First-principles data

- α-cristobalite SiO2(101) with 2.4 OSiMe3 and 2.4 OH per nm², band of the antisymmetric Si-O stretch of O bonded to two Si (one mode per cell) at the reacting site after the step O-H* + SiMe3(NMe2) → O-SiMe3* + HNMe2, 1.6 nm² cell: r2SCAN+rVV10 (remark: not checked against measurements; one of several forms of this termination; the product may have lower forms) IR intensity per cell with the field normal to the surface 170 km/mol